{"formula": "cyclo-CH2CH2CH2CH2CH2CH adsorbed on Rh(100)", "xc": "rev-vdW-DF2", "shortest bond from adsorbate C to surface Rh [Å]": 2.10, "longest C-C bond length within the adsorbate [Å]": 1.53}